Calculated properties

Task: estimate the r2SCAN result for the (-111) NiCu4Si2S7 surface (space group P1) (top layer Cu, then S and SiS).
Answer: work function 5.49 eV

Q: What does r2SCAN give for the (001) Sc4GeSe3 surface (space group I4/mmm) (top layer Sc2GeSe, then Sc)?
A: The work function is 3.64 eV.

Task: estimate the r2SCAN result for a (0001)-oriented surface of titanium sesquisulfide (Ti2S3) (space group R-3) (top layer 3 S, then 3 Ti).
Answer: work function 5.63 eV

Task: estimate the r2SCAN result for the (110) surface of Mg3Ag4 (space group I4/mmm) (ending in Mg3Ag4 over Mg3Ag4).
Answer: work function 4.14 eV

Q: What does r2SCAN give for the (100) Bi2Rh2La surface (space group P2_1/m) (top layer Bi, then RhBi)?
A: The work function is 3.98 eV.

Q: What does r2SCAN give for the (100) NiFeP6 surface (space group C2/m) (top layer P, then 2 P)?
A: The work function is 5.17 eV.

Task: estimate the r2SCAN result for the (110) V3TiN4 surface (space group Pm-3m) (top layer V2N2, then TiVN2).
Answer: work function 3.56 eV

Q: What does r2SCAN give for the (0001) TaHf3C4 surface (space group R-3m) (top layer a half layer of Hf, then C and Ta)?
A: The work function is 3.51 eV.

Task: estimate the r2SCAN result for the (100) Ga4PdRhSr2 surface (space group Amm2) (top layer a half layer of Ga, then Ga and SrRh).
Answer: work function 4.23 eV

Q: What does r2SCAN give for the (100) filled skutterudite Ru4SrSb12 surface (top layer 4 Sb, then 4 Ru)?
A: The work function is 4.60 eV.

Task: estimate the r2SCAN result for the (100) surface of ErNiGa (space group Pnma) (ending in Er over Ga).
Answer: work function 2.84 eV

Q: What does r2SCAN give for the (001) surface of BaNiSn2Ge (space group I4mm) (ending in half a plane of Ba over Ni)?
A: The work function is 1.55 eV.

Task: estimate the r2SCAN result for the (100) Hg4Pt surface (space group Im-3m) (top layer a half layer of Pt, then 4 Hg).
Answer: work function 4.41 eV

Q: What does r2SCAN give for the (100) SnIn2Mg surface (space group P4mm) (top layer InSn, then MgIn)?
A: The work function is 4.09 eV.

Q: What does r2SCAN give for the (111) L21 InCu2La surface (top layer La, then Cu)?
A: The work function is 2.07 eV.

Q: What does r2SCAN give for the (100) surface of V3As2 (space group P4/m) (ending in As (out of VAs) over V, V, As, 2 V, As, V, V, As, VAs and V)?
A: The work function is 4.38 eV.

Q: What does r2SCAN give for the (001) AlPdNi4P surface (space group P4/mmm) (top layer 2 Ni, then P)?
A: The work function is 5.03 eV.

Task: estimate the r2SCAN result for the (100) surface of YbAg (space group Pm-3m) (ending in Yb over Ag).
Answer: work function 3.17 eV

Task: estimate the r2SCAN result for the (111) antiperovskite tetracobalt nitride surface (top layer 4 Co, then N).
Answer: work function 5.07 eV

Task: estimate the r2SCAN result for the (10-11) surface of hexagonal MnPtGa (space group P63/mmc) (ending in Ga over Pt).
Answer: work function 4.50 eV

Task: estimate the r2SCAN result for the (0001) surface of C14 YOs2 (space group P63/mmc) (ending in Y over 3 Os).
Answer: work function 1.83 eV

Task: estimate the r2SCAN result for the (100) Nb3Si2 surface (space group P4/mbm) (top layer Si, then Nb).
Answer: work function 4.35 eV

Task: estimate the r2SCAN result for the (001) surface of FeB-type YPt (space group Pnma) (ending in YPt over YPt).
Answer: work function 3.18 eV

Q: What does r2SCAN give for the (100) PdMgSr surface (space group Pnma) (top layer Sr, then Mg)?
A: The work function is 2.46 eV.

Task: estimate the r2SCAN result for the (110) Fe4ZrSi2 surface (space group Pnnm) (top layer Si, then 2 Zr).
Answer: work function 3.98 eV

Task: estimate the r2SCAN result for the (001) TaYN2 surface (space group Pnma) (top layer a half layer of N, then Ta, Y, N, N, Y, Ta, 2 N and Ta).
Answer: work function 4.48 eV

Q: What does r2SCAN give for the (100) Al5Ru6Cr surface (space group Cmmm) (top layer Al5Ru6Cr, then Al5Ru6Cr)?
A: The work function is 4.81 eV.

Q: What does r2SCAN give for a (10-10)-oriented surface of dihafnium sulfide (Hf2S) (space group P-3m1) (top layer Hf, then Hf)?
A: The work function is 3.72 eV.

Task: estimate the r2SCAN result for the (110) InTi3N surface (space group Pm-3m) (top layer 2 Ti, then TiInN).
Answer: work function 3.39 eV

Task: estimate the r²SCAN+rVV10 result for the (10-10) Zr5Te6 surface (space group P-3m1) (top layer Te, then 2 Te, 2 Zr and Zr).
Answer: work function 4.26 eV

Task: estimate the r2SCAN result for the (101) WVTa surface (space group Imma) (top layer VW2, then Ta).
Answer: work function 5.05 eV

Q: What does r2SCAN give for the (0001) surface of Y10NiAl3 (space group P63/mmc) (ending in 3 Y over Y3NiAl3)?
A: The work function is 2.87 eV.